DFT results

Formula, Symmetry, Case, Functional, Phonon-limited resistivity at 300 K [μΩ cm]
Sc₃S₂ (scandium sulfide), R-3m, +1.2% uniaxial strain along [0001], DFT (r2SCAN), 88.5